DFT results

formula & symmetry & case & functional & remark & result \\
\hline
O_i near the a-HfO2/1L-WS2 interface & - & 3.7 Å from interface 2 in a-HfO2, bonded to 2 Hf for q = 0 and to 4 Hf for q = -2 & HSE06+D3(BJ) & one site in one model; includes a wider rearrangement of the stack; the defect moves or rebonds away from this site; its depth differs with its charge; this method missed its lab check; includes rebonding & mass-weighted displacement ΔQ between charge states 0 and -2 25.6 amu^½ Å \\
amorphous oxide of In and Ga in the atomic ratio 3:1 & - & In atom (bonded to 6 O at 2.07 to 2.37 Å), defect-free, melt-quenched sample 7 & r²SCAN with semicore states & such values missed their lab check, which had only other elements; a learned potential made the glass & C_Q(¹¹⁵In) -218 MHz \\
amorphous In-Ga-Zn-O (In:Ga:Zn = 2:1:3) & - & O atom (neighbours Ga at 1.92 Å (which has 5 O), In at 2.06 Å (5 O), In at 2.19 Å (5 O); 2.34 Å from the defect) at interstitial H (charge -1; as H on metal; nearest metals Zn at 1.6 Å, In at 1.9 Å, Zn at 2.4 Å, Zn at 2.5 Å and Ga at 2.9 Å) & LAK on r²SCAN geometries & such values missed their lab check; a learned potential made the glass; usually not the lowest form at this charge & nuclear quadrupole coupling constant C_Q of ¹⁷O 5.51 MHz; asymmetry parameter η of the electric field gradient tensor 0.40 \\
Si(110) with a full monolayer of H, one bound to each top Si atom & - & reacted RuO4 (split into HO3Ru (with H from the slab, on Si) and O (on Si)), adsorbate coverage of 0.80 per nm² & r²SCAN on r²SCAN+rVV10 geometries & other products may be lower & vacuum level (VL) shift due to the adsorbate, referenced to the adsorbate-free surface 0.79 eV \\
ordered AlSb0.75As0.25 & P-43m, No. 215 & Pb substitutional on Al (Pb_Al), ordered alloy & r²SCAN+rVV10 with HSE06 band edges & spin-orbit coupling matters here, and is left out; this method missed its lab check & (0/+) charge transition level above the VBM 1.00 eV; (0/+) charge transition level below the CBM 0.42 eV \\
reaction of MoOCl4(g) with 4 Al(CH3)3(g) to give Mo(s), 4 Al(CH3)2Cl(g), CO(g) and 3 CH4(g) & - & - & optB88-vdW//rev-vdW-DF2 & this method missed its lab check, putting depositions too far uphill & reaction energy without zero-point or thermal corrections -3.79 eV; Gibbs free energy of reaction at 200 °C and 1 bar partial pressure of each gas -5.54 eV; Gibbs free energy of reaction at 300 °C and 1 bar partial pressure of each gas -5.90 eV; Gibbs free energy of reaction at 400 °C and 1 bar partial pressure of each gas -6.25 eV \\
zirconium silicate (ZrSiO4) & I41/amd, No. 141 & pair made of a La substitutional on Zr and an Y substitutional on Zr (La_Zr–Y_Zr), charge 0, spin 1, about C1 symmetry, nucleus: O with 1 Si at 1.65 Å and 2 Zr at 2.12 to 2.89 Å, with the most spin & HSE & the defect's images may have set the spin's place & ¹⁷O HFC principal value Aii (lowest in magnitude) 19.7 MHz; principal component of A(¹⁷O) with the second-largest magnitude 20.2 MHz; oxygen-17 hyperfine interaction tensor eigenvalue farthest from zero -122 MHz; core-polarisation term of the isotropic ¹⁷O HFCC 39.9 MHz \\
clean Ta(110) & - & ordered monolayer of the phosphonic acid C10H6F17O3P (R-PO(OH)2 → RPO3* + H2, R = 1H,1H,2H,2H-perfluorodecyl), surface density 2.61 molecules per nm², 1 in each cell & r²SCAN+rVV10 on rev-vdW-DF2 geometries & not checked against measurements & energy change per molecule on reaction of the gas with the uncoated surface (negative if energy is released) -5.02 eV; Φ_bare 5.02 eV \\
(10-10) face of GaN with no preadsorbed species & - & etch step PF3(g) → F (on 1 Ga) + PF2 (on 1 Ga and 1 N), with the surface's Ga-N formed, and Ga-N parted (PF3 breaking its P-F bond), supercell cross-section 0.99 nm² & r²SCAN+rVV10 & charges from the smooth valence density & Bader charge summed over all atoms from the incoming gas in the adsorbed-product configuration 0.16 e \\
divanadium nitride (V2N) & P-31m, No. 162 & Ge substitutional on N (Ge_N), lowest of the nonequivalent sites, elemental-reference or zero-vacancy-energy bounds for the rich limits, equilibrium with other compounds disregarded & PBEsol on r²SCAN geometries & not checked against measurements & solution energy of Ge under V-rich conditions, relative to bulk Ge 3.23 eV; solution energy of Ge under N-rich conditions, relative to bulk Ge 6.60 eV \\
P-4m2 Si3Ge with 7.5×10²⁰ Tl atoms/cm³ occupying 2.08% of the Si positions & - & ordered alloy host, neutral periodic dopants, site surrounded by 2 Si and 2 Ge, undoped r2SCAN lattice kept, Wyckoff site symmetry mm2, no SOC & HSE06 on r²SCAN geometries & not checked against measurements; another form is close in energy, and other methods may prefer it & conduction valley energy at k = 0.33·Z (from Γ) relative to the CBM in the undoped host 0.179 eV; change on doping in the energy of the conduction valley at 0.33 of the way from Γ to Z relative to the band edge 0.002 eV \\
missing O atom near the interface of amorphous Al2O3 with amorphous SiO2 & - & 0.5 Å into the amorphous Al2O3 from interface 2, total charge +1, reaction: H in the O vacancy → the vacancy + H on a nearby anion & r²SCAN & one path at one site in one model; only H's modes are counted; not checked against measurements & zero-point energy of the transition state minus that of the reactant state, with hydrogen -0.050 eV; zero-point energy correction to the forward activation energy, with deuterium -0.035 eV; zero-point energy correction to the reverse barrier for hydrogen -0.147 eV; ZPE correction to the reverse activation energy (D) -0.104 eV; reaction ZPE change, products minus reactants, with ¹H 0.097 eV; zero-point energy correction to the reaction energy, with deuterium 0.069 eV \\